rev-vdW-DF2 gives Al(N(CH3)2)Cl2* on Al/Ru-terminated RuAl(110) a minimum bond length from adsorbed-species aluminum to surface ruthenium of 2.62 Å, a shortest Al-Al bond length at the adsorbate/surface interface of 2.70 Å, a minimum bond length from adsorbed-species chlorine to surface ruthenium of 2.63 Å, an internal C-H bond length of the adsorbate of 1.18 Å, an internal Al-N bond length of the adsorbate of 1.87 Å and an internal C-N bond length of the adsorbate of 1.42 Å.